First-principles data

| compound | space group | case | functional | remark | shortest interatomic distance d_min [Å] |
|---|---|---|---|---|---|
| Li4CdP2 | R-3m, #166 | (11-20) face, d_slab = 8.7 Å | GGA-PBE | doubtful | 2.355 |
| Ni2Ag3 | C2/m | - | GGA-PBEsol | - | 2.381 |
| ordered PtGe0.5Si0.5 | P21/m, #11 | - | GGA-PBE | - | 2.425 |
| GeSi2C2Sn | Cm | - | GGA-PBEsol | - | 1.889 |
| Mg2Sn3O8 | C2/m, #12 | - | GGA-PBEsol | - | 1.988 |
| HfZr2Ti3N6 | C2/m, #12 | - | GGA-PBEsol | - | 2.048 |
| LiAg3Cl4 | C2/m | - | GGA-PBE | - | 2.660 |
| PbSO3 | P21/m | - | GGA-PBEsol | - | 1.541 |
| Ga5AlP6 | Cm, #8 | - | GGA-PBEsol | - | 2.354 |
| InAlGa2S6 | Cm, #8 | - | GGA-PBEsol | - | 2.276 |
| PtNi3 | C2/c, #15 | - | GGA-PBE | - | 2.504 |
| Y2Sc2InN5 | C2/m, #12 | - | GGA-PBEsol | - | 2.198 |
| Nb5Se2S2 | C2/m, #12 | - | GGA-PBEsol | - | 2.458 |
| Ge2SiN4 | P21/m, #11 | - | DFT-LDA | - | 1.723 |
| moganite (silicon dioxide) | - | - | GGA-PBEsol | - | 1.619 |
| CoPtCu5 | Cm | - | GGA-PBEsol | - | 2.477 |
| CoPtSi2 | P21, #4 | - | GGA-PBEsol | - | 2.306 |
| SnGe2SeTe2 | Cm, #8 | - | GGA-PBE | - | 2.748 |
| CuZr2 | C2/m, #12 | - | GGA-PBEsol | - | 2.496 |
| CoCu | C2/m | - | GGA-PBEsol | - | 2.407 |
| lanthanum lutetium oxide (LaLuO3) | P21/m, #11 | - | r²SCAN | - | 2.197 |
| ordered In0.5Ga0.5As | Cm, #8 | - | GGA-PBEsol | - | 2.459 |
| ZnTiMoO6 | Cm, #8 | - | DFT-LDA | - | 1.720 |
| ZrTiO4 | C2/m | - | GGA-PBEsol | - | 1.923 |